Computed values

In3GaSe2S2 in R3m, external pressure of 3 GPa by rVV10 → mean atomic volume 25.6 Å3/atom
GaAlPAs in R3m, uniaxial [0001] strain of -3% by GFN1-xTB (tight binding) → mean atomic volume 21.8 Å3/atom
Sc2PBi in P63/mmc, external pressure of 1.5 GPa by r2SCAN → mean atomic volume 22.2 Å3/atom
NbAl2 in Pmmn by optPBE-vdW → mean atomic volume 17.3 Å3/atom